{"formula": "a-InZnO (In:Zn = 1:1)", "case": "H atom (of a hydroxyl; nearest O at 0.971 and 2.40 Å; its O has In at 2.08 Å (which has 5 O), In at 2.29 Å (6 O), In at 2.44 Å (6 O)) at interstitial H (charge -1; as a hydroxyl; nearest metals In at 2.6 Å, In at 2.7 Å, In at 3.2 Å, In at 3.2 Å and In at 3.4 Å)", "xc": "HSE06 on r2SCAN geometries", "remark": "such values missed their lab check, which had only other elements; a learned potential made the glass; it may ionize in a larger cell; metals trap two of the electrons, and in HSE06 such forms are almost never as stable as charge +1", "²H C_Q [MHz]": 0.287, "EFG asymmetry parameter η": 0.02}
{"formula": "Al(N(CH3)2)2Cp adsorbed on Al/Ru-terminated RuAl(110)", "xc": "optB88-vdW//rev-vdW-DF2", "remark": "the same calculation in rev-vdW-DF2 missed its lab check; an adsorbate's ring lies on the surface, and has nearly left its metal", "E_form vs. Al(N(CH3)2)2Cp(g) [eV]": -3.97, "E_f (vs. Al(s), CH4(g), NH3(g), H2(g)) [eV]": 4.95}
{"formula": "a-GaZnO (Ga:Zn = 2:1)", "case": "H atom (of a hydroxyl; nearest O at 0.993 and 1.68 Å; its O has Ga at 1.84 Å (which has 4 O), Ga at 1.92 Å (5 O)) at interstitial H (charge +1; as a hydroxyl; nearest metals Ga at 2.3 Å, Ga at 2.4 Å, Ga at 2.6 Å, Ga at 3.3 Å and Ga at 3.3 Å)", "xc": "HSE06 on r2SCAN geometries", "remark": "such values missed their lab check, which had only other elements; a learned potential made the glass", "²H C_Q [MHz]": 0.210, "EFG asymmetry parameter η": 0.14}
{"formula": "the gas-phase dissociation Hf(SiCl3)(NMe2)3 → Hf(NMe2)3 + SiCl3", "xc": "ωB97M-V//ωB97X-D3(BJ)", "remark": "not checked against measurements", "D_0 [eV]": 3.66}
{"formula": "GaP (space group F-43m) doped with 7.7×10²⁰ cm⁻³ Si occupying 3.12% of the P sublattice", "case": "neutral dopants arranged periodically, fixed undoped r2SCAN cell, without spin-orbit interaction", "xc": "TASK on r2SCAN geometries", "remark": "not checked against measurements", "free-hole density normalized to the dopant density (p/N_dop)": 1}
{"formula": "a-In–Ga–Zn–O with cation ratio In:Ga:Zn = 1:3:2", "case": "Zn atom (bonded to 4 O at 1.91 to 2.17 Å), quenched structure 8, no defects", "xc": "HSE06 on r2SCAN geometries", "remark": "such values missed their lab check; a learned potential made the glass", "⁶⁷Zn NQCC (C_Q) [MHz]": -26.1}
{"formula": "a-In–Ga–Zn–O with cation ratio In:Ga:Zn = 5:1:3", "case": "O atom (bonded to 2 In and 1 Ga; 2.71 Å from the defect) at an O vacancy holding one H (charge -1; as H on metal; the missing O was bonded to 3 In and 1 Zn; nearest metals In at 1.6 Å, In at 2.0 Å, Zn at 2.1 Å, In at 2.7 Å and In at 3.4 Å)", "xc": "HSE06 on r2SCAN geometries", "remark": "such values missed their lab check; a learned potential made the glass; it may ionize in a larger cell; metals trap two of the electrons, and in HSE06 such forms are almost never as stable as charge +1", "C_Q(¹⁷O) [MHz]": 5.53}
{"formula": "gas-phase reaction Ir(hfac)(CO)2 + HI → IrI(CO)2 + Hhfac", "case": "Hhfac: hexafluoroacetylacetone (enol), hfac: hexafluoroacetylacetonate", "xc": "ωB97X-D3(BJ)", "d(Ir–I) of the new bond in the first product [angstrom]": 2.52, "Mayer bond order between the newly bonded Ir and I atoms in the first product": 1.04, "Hirshfeld charge of Ir in the first product [e]": 0.05, "r(H–O) for the bond formed in the second product [angstrom]": 0.99, "Mayer bond order of the new H-O bond in the second product": 0.88}